{"formula": "Al1 Cu4 Si1", "sg": "No. 63", "xc": "r2SCAN meta-GGA", "volume-normalized absorption cross section of a small nanosphere in water (400–700 nm) [μm²/μm³]": 21, "volume-normalized absorption cross section of a small nanosphere in water (700–1350 nm) [μm²/μm³]": 3.5}
{"formula": "Ag3ZrBr2Cl6", "sg": "C2/m", "xc": "r²SCAN+rVV10", "volume-normalized absorption cross section of a small nanosphere in water (400–700 nm) [μm²/μm³]": 4.9, "volume-normalized absorption cross section of a small nanosphere in water (700–1350 nm) [μm²/μm³]": 5.1}
{"formula": "PtSnSb", "sg": "P2/m", "xc": "r2SCAN meta-GGA", "volume-normalized absorption cross section of a small nanosphere in water (400–700 nm) [μm²/μm³]": 12, "volume-normalized absorption cross section of a small nanosphere in water (700–1350 nm) [μm²/μm³]": 6.1}
{"formula": "Ir6 Mg1 Zr5", "sg": "No. 71", "xc": "r2SCAN meta-GGA", "volume-normalized absorption cross section of a small nanosphere in water (400–700 nm) [μm²/μm³]": 13, "volume-normalized absorption cross section of a small nanosphere in water (700–1350 nm) [μm²/μm³]": 4.8}
{"formula": "Mg23 Sn1 Y6", "sg": "No. 225", "xc": "r2SCAN meta-GGA", "volume-normalized absorption cross section of a small nanosphere in water (400–700 nm) [μm²/μm³]": 16, "volume-normalized absorption cross section of a small nanosphere in water (700–1350 nm) [μm²/μm³]": 4.5}
{"formula": "B4 Co1 Ta1", "sg": "No. 191", "xc": "r2SCAN meta-GGA", "volume-normalized absorption cross section of a small nanosphere in water (400–700 nm) [μm²/μm³]": 13, "volume-normalized absorption cross section of a small nanosphere in water (700–1350 nm) [μm²/μm³]": 4.4}
{"formula": "Au1 Pd1 Zr4", "sg": "No. 65", "xc": "r2SCAN meta-GGA", "volume-normalized absorption cross section of a small nanosphere in water (400–700 nm) [μm²/μm³]": 13, "volume-normalized absorption cross section of a small nanosphere in water (700–1350 nm) [μm²/μm³]": 3.9}
{"formula": "Co2 Hf3 Mn1", "sg": "No. 123", "xc": "r2SCAN meta-GGA", "volume-normalized absorption cross section of a small nanosphere in water (400–700 nm) [μm²/μm³]": 9.6, "volume-normalized absorption cross section of a small nanosphere in water (700–1350 nm) [μm²/μm³]": 5.8}